At the DFT-LDA level, a neutral H interstitial defect in ordered In0.25Al0.75P0.25As0.75 [P3m1] (48-atom cell, from the pure elements) (remark: doubtful: it includes the strain energy of another functional's geometry) shows an E_f of 1.5 eV.
At the MACE-MPA-0 (machine-learned potential) level, a neutral Ga antisite on the Rh site (site 1 of 2) in MnRh2Ga4 [P4/mmm] (28-atom cell, from the pure elements) shows an E_f of 1.7 eV.
According to PET-OMAD-S (machine-learned potential), a neutral Ga interstitial in Zr4PtGa3 [Pmm2] (32-atom cell, from the pure elements) has an E_f of 0.9 eV.
At the HSE06 hybrid DFT level, a neutral C vacancy (site 1 of 5) in TiSi3TaC5 [P3m1] (40-atom cell, from the pure elements) (remark: doubtful: it includes the strain energy of another functional's geometry) shows an E_f of 1.1 eV.
According to r2SCAN+D3(BJ), a neutral vacancy on the S sublattice (next to 1 Ac, 3 Na and 2 Y) in Na2AcYS4 [P2/m] (32-atom cell, from the pure elements) has an E_f of 5.4 eV.
At the HSE06 hybrid DFT level, a neutral Nb-on-Ta antisite (next to 4 Au, 4 Nb and 6 Ta) in Ta3Nb2Au [P4/mmm] (24-atom cell, from the pure elements) (remark: doubtful: it includes the strain energy of another functional's geometry) shows an E_f of 0.0 eV.
According to MACE-MPA-0 (machine-learned potential), a neutral H interstitial defect in Ti3CuZn2 [P4/mmm] (24-atom cell, from the pure elements) has an E_f of -0.5 eV.
According to DFT-LDA, a neutral Au antisite on the Bi site in Mg6AuBi2 [P-62m] (27-atom cell, from the pure elements) (remark: doubtful: it includes the strain energy of another functional's geometry) has an E_f of 0.0 eV.
According to DFT (PBEsol), a neutral vacancy on the Se sublattice (4-fold site) in a sheet of hafnium triselenide (32-atom cell, Hf-rich) (remark: doubtful) has an E_f of 0.7 eV.
At the r2SCAN meta-GGA level, a neutral vacancy on the La sublattice (next to 1 La, 12 Ni and 3 Sc) in La3ScNi8 [Cm] (36-atom cell, from the pure elements) shows an E_f of -0.1 eV.
According to DFT (PBEsol), a neutral Mg antisite on the Zn site in ordered Mg0.5Zn0.5S [I-42d] (32-atom cell, from the pure elements) has an E_f of -1.2 eV.
At the SevenNet-l3i5 (machine-learned potential) level, a neutral Au antisite on the Sc site (site 2 of 2) in ScAuSi [P-6m2] (24-atom cell, from the pure elements) shows an E_f of 2.2 eV.
According to r2SCAN+SOC, a neutral La vacancy in La2Au3GaAl4 [P-4m2] (30-atom cell, from the pure elements) (remark: doubtful: it includes the strain energy of another functional's geometry) has an E_f of 4.4 eV.
At the r2SCAN meta-GGA level, a neutral vacancy on the Pd sublattice in Pd2Ag5 [C2/m] (28-atom cell, Ag-rich) shows an E_f of 0.8 eV.
At the PET-OMAD-S (machine-learned potential) level, a neutral vacancy on the Ag sublattice in Mg3AgIn [Pm-3m] (30-atom cell, from the pure elements) shows an E_f of 0.8 eV.
According to OFR2, a neutral vacancy on the Pd sublattice (site 4 of 5) in NbPd12Sn3 [P4/mmm] (32-atom cell, from the pure elements) (remark: doubtful: it includes the strain energy of another functional's geometry) has an E_f of 1.9 eV.
According to SevenNet-0 (machine-learned potential), a neutral native Te interstitial in ordered Mg0.125Zn0.875Se0.25Te0.75 [P1] (32-atom cell, from the pure elements) has an E_f of 1.7 eV.
According to r2SCAN meta-GGA, a neutral vacancy on the Co sublattice (site 2 of 6) in NbWMo2Co12 [Imm2] (32-atom cell, from the pure elements) (remark: doubtful) has an E_f of 1.9 eV.
According to r2SCAN meta-GGA, a neutral B interstitial defect in Ti6Ga2N [P4/mmm] (36-atom cell, from the pure elements) (remark: doubtful: the cell's symmetry or starting geometry may have kept it from a lower structure) has an E_f of 0.4 eV.
At the AM05 level, a neutral Sb vacancy (site 4 of 4) in In7AlSb8 [Amm2] (32-atom cell, from the pure elements) (remark: doubtful: it includes the strain energy of another functional's geometry) shows an E_f of 2.8 eV.
According to MACE-MPA-0 (machine-learned potential), a neutral vacancy on the Mo sublattice in ordered W0.75Mo0.25C [P-6m2] (32-atom cell, from the pure elements) has an E_f of 4.8 eV.
According to BEEF-vdW, a neutral Hf vacancy (site 1 of 3) in MgHf3Pd4 [P4/mmm] (32-atom cell, from the pure elements) (remark: doubtful: it includes the strain energy of another functional's geometry) has an E_f of 1.4 eV.
At the SG4 level, a neutral vacancy on the Te sublattice (site 3 of 4) in ordered Cd0.125Zn0.875Se0.25Te0.75 [Pmm2] (32-atom cell, from the pure elements) (remark: doubtful: it includes the strain energy of another functional's geometry) shows an E_f of 2.8 eV.
At the r2SCAN+rVV10 level, a neutral vacancy on the Li sublattice in LiTcF6 [Fm-3m] (32-atom cell, from the pure elements) shows an E_f of 4.7 eV.